According to HSE06, oxygen-site carbon adjacent to hafnium-site calcium in m-HfO2 (remark: the host may rearrange around C_O–Ca_Hf(+4); the host may rearrange around C_O(+6); C_O(+6) may not be converged; the host may rearrange around Ca_Hf(0)) has a binding energy of the complex (positive means attraction) for Fermi level at the host's own trapped hole's level of 1.18 eV.
At the HSE06 level, carbon on the silicon site adjacent to nitrogen in an interstitial position in 4H-SiC (remark: C_Si–N_i(-1) can rearrange into a lower defect; C_Si–N_i can rearrange into a lower defect; N_i can rearrange into a lower defect) shows a binding energy of the complex (positive means attraction) for Fermi level at the conduction band minimum of 1.80 eV.
According to PBE0, Al on Hf's site next to La on Hf's site in HfZrO4 (space group Pc) (an ordered alloy) (remark: the host may rearrange around Al_Hf–La_Hf(0)) has a binding energy of the complex (positive means attraction) for Al_Hf^{0} + La_Hf^{0} -> (Al_Hf–La_Hf)^{0} of 1.60 eV.
At the HSE06 level, silicon-site arsenic adjacent to oxygen-site nitrogen in alpha-quartz SiO2 shows a binding energy of the complex (positive means attraction) for Fermi level at the valence band maximum of -0.72 eV, a binding energy of the complex (positive means attraction) for Fermi level in the middle of the gap of 2.76 eV and a binding energy of the complex (positive means attraction) for neutral pair from neutral constituents of 3.46 eV.
According to r2SCAN, N on Ge's site next to Sn on Ge's site in diamond-cubic Ge (space group Fd-3m) has a binding energy of the complex (positive means attraction) for N_Ge^{+} + Sn_Ge^{0} -> (N_Ge–Sn_Ge)^{+} of 0.53 eV, a binding energy of the complex (positive means attraction) for N_Ge^{0} + Sn_Ge^{0} -> (N_Ge–Sn_Ge)^{0} of 0.48 eV and a binding energy of the complex (positive means attraction) for N_Ge^{-} + Sn_Ge^{0} -> (N_Ge–Sn_Ge)^{-} of 0.42 eV.
According to r2SCAN, zinc-site tin adjacent to an oxygen-site vacancy in ZnO has a binding energy of the complex (positive means attraction) for Sn_Zn^{2+} + V_O^{0} -> (Sn_Zn–V_O)^{2+} of 1.00 eV.
According to PBE0, silicon-site carbon adjacent to silicon-site carbon in β-Si3N4 (space group P63/m) has a binding energy of the complex (positive means attraction) for C_Si^{0} + C_Si^{+} -> (C_Si–C_Si)^{+} of 0.77 eV, a binding energy of the complex (positive means attraction) for C_Si^{0} + C_Si^{0} -> (C_Si–C_Si)^{0} of -0.11 eV and a binding energy of the complex (positive means attraction) for C_Si^{2-} + C_Si^{0} -> (C_Si–C_Si)^{2-} of 2.02 eV.
At the PBE0 level, N on O's site next to P on Si's site in HfSiO4 (space group I41/amd) (remark: N_O–P_Si(-4) has rearranged away from the named sites; some electrons of N_O–P_Si(-4) may be the host's own; some electrons of P_Si(-3) may be the host's own) shows a binding energy of the complex (positive means attraction) for N_O^{-} + P_Si^{3-} -> (N_O–P_Si)^{4-} of -0.55 eV.
According to r2SCAN, oxygen-site nitrogen adjacent to germanium-site silicon in alpha-quartz GeO2 (remark: the host may rearrange around N_O–Si_Ge(+2); the host may rearrange around N_O(+2)) has a binding energy of the complex (positive means attraction) for N_O^{2+} + Si_Ge^{0} -> (N_O–Si_Ge)^{2+} of -0.17 eV.
At the HSE06 level, hydrogen in an interstitial position adjacent to hydrogen in an interstitial position in bixbyite In2O3 (space group Ia-3) shows a binding energy of the complex (positive means attraction) for Fermi level at the host's own trapped hole's level of -0.29 eV, a binding energy of the complex (positive means attraction) for Fermi level in the middle of the gap of -0.29 eV, a binding energy of the complex (positive means attraction) for Fermi level at the conduction band minimum of -0.29 eV and a binding energy of the complex (positive means attraction) for neutral pair from neutral constituents of -0.29 eV.
According to r2SCAN, Sb on Si's site next to Sb on Si's site in diamond cubic Si (space group Fd-3m) has a binding energy of the complex (positive means attraction) for Sb_Si^{+} + Sb_Si^{+} -> (Sb_Si–Sb_Si)^{2+} of -0.55 eV.
According to HSE06, oxygen-site fluorine adjacent to a titanium-site vacancy in anatase (TiO2) (remark: the host may rearrange around F_O–v_Ti(+1); the host may rearrange around v_Ti(0)) has a binding energy of the complex (positive means attraction) for F_O^{+} + V_Ti^{0} -> (F_O–V_Ti)^{+} of 0.53 eV.
According to HSE06, zirconium-site titanium adjacent to a zirconium-site vacancy in monoclinic ZrO2 (space group P21/c) (remark: the host may rearrange around Ti_Zr–v_Zr(0); Ti_Zr–v_Zr can rearrange into a lower defect; the host may rearrange around v_Zr(0); v_Zr can rearrange into a lower defect) has a binding energy of the complex (positive means attraction) for Ti_Zr^{0} + V_Zr^{0} -> (Ti_Zr–V_Zr)^{0} of 0.44 eV.
According to HSE06, gallium-site calcium adjacent to fluorine in an interstitial position in GaN (remark: Ca_Ga–F_i(0) can rearrange into a lower defect; Ca_Ga–F_i can rearrange into a lower defect; F_i can rearrange into a lower defect) has a binding energy of the complex (positive means attraction) for Ca_Ga^{-} + F_i^{+} -> (Ca_Ga–F_i)^{0} of 0.96 eV.
At the HSE06 level, aluminum-site germanium adjacent to an oxygen interstitial in α-Al2O3 (space group R-3c) (remark: some electrons of Ge_Al(-3) may be the host's own) shows a binding energy of the complex (positive means attraction) for Fermi level at the conduction band minimum of -0.55 eV.
At the HSE06 level, gallium-site iron adjacent to oxygen-site sulfur in beta-Ga2O3 shows a binding energy of the complex (positive means attraction) for Fermi level in the middle of the gap of 0.00 eV, a binding energy of the complex (positive means attraction) for Fermi level at the conduction band minimum of 0.18 eV and a binding energy of the complex (positive means attraction) for neutral pair from neutral constituents of 0.00 eV.